First-principles data

1. In4Ag (001) surface [I4/m, tetragonal], 9.8 Å thick film: r²SCAN+SOC (remark: doubtful: the cells may differ in a second way, such as a distortion that only some of them made, so their differences needn't come from the stated change) surface energy γ 0.26 J/m²
2. TiAl2 [P63/mmc], (10-10) surface, 4.4 Å film: HSEsol calculated band gap Eg 0.00 eV
3. Y4CN [Imma], (110) surface, 7.5 Å film: r²SCAN+rVV10+SOC calculated band gap Eg 0.00 eV
4. CrAs2 [Cmc21, orthorhombic]: PET-OMat-S (machine-learned potential) Hill shear modulus 67.33 GPa, Hill-averaged Young's modulus 170.9 GPa, νH 0.269, longitudinal sound velocity vl (polycrystalline) 5.429 km/s, vt (polycrystal) 3.051 km/s, θD from the mean sound velocity 405.9 K
5. Fe2YBSi (100) surface [I4mm, tetragonal], 7.4 Å thick film: PET-OMat-S (machine-learned potential) surface energy γ 2.00 J/m²
6. Al3B5N5P3 [P1, triclinic]: HSE06+D3 lattice parameter a 22.95 Å, lattice constant b 3.006 Å, unit-cell parameter c 5.056 Å
7. Fe3VTa2 [R-3m, rhombohedral]: r²SCAN (remark: doubtful) lattice parameter a 4.905 Å, unit-cell parameter c 11.90 Å
8. ordered ZnTe0.25S0.75 [P-43m, cubic]: GGA-PBEsol density 4.737 g/cm³, mean nearest-neighbor separation 2.378 Å, lattice parameter a 5.541 Å, S–neighbour distance averaged over the 4 closest atoms 2.355 Å, Te–neighbour distance averaged over the 4 closest atoms 2.546 Å